## ZnCo in Pnma
DFT-PBEsol results
formation energy: 0.01 eV per atom

## InCu5Se4 in P1
r²SCAN+rVV10 results
formation energy: -0.27 eV per atom

## HgCd3Te4 in Pmn21
r²SCAN+rVV10 results
formation energy: -0.42 eV per atom

## W2Ac2O7 in I4_1/a
r²SCAN+U results
formation energy: -2.83 eV per atom

## Rh3Fe2Nb in P4/mmm
DFT-r2SCAN results
formation energy: -0.33 eV per atom

## ZrCu4O4 in P1
DFT-r2SCAN results
formation energy: -1.52 eV per atom

## MoZn2YO6 in P-1
DFT-r2SCAN results
formation energy: -2.32 eV per atom

## AlLa2Se5 in Cm
r²SCAN+rVV10 results
formation energy: -1.81 eV per atom